r2SCAN ΔSCF on r2SCAN+rVV10 geometries predicts that a surface Ir atom (bonded to 9 Ir, and to Br of the adsorbate; 1.2 Å below the adsorbate-free surface's top heavy atom; one of 2 alike) beside intact adsorbed SiBr4 on O-covered Ir(111) (0.25 ML, fcc sites, 2×2) (coverage 0.98 per nm²) (remark: its lab check passed, but had no case like this; at best metastable, as a reacted form is lower) has an Ir 4f7/2 binding energy (referenced to the Fermi level, calibrated to one measured line) of 60.46 eV, a ΔEB(Ir 4f7/2) relative to the substrate line of -0.35 eV, an initial-state part of BE(Ir 4f7/2) − BE(substrate Ir 4f7/2) of -0.43 eV and an Ir 4f7/2 core-level shift from the substrate line (final-state part only) of 0.08 eV.